DFT results

When MnCr2SnO6 (R3) is calculated with AM05, the magnetic moment per atom is 0.10 μB per atom.
We ran r2SCAN+D4 on In2SSe2 (I41md) (remark: doubtful: it includes the strain energy of another functional's geometry) and found that its enthalpy of formation is -0.66 eV atom⁻¹.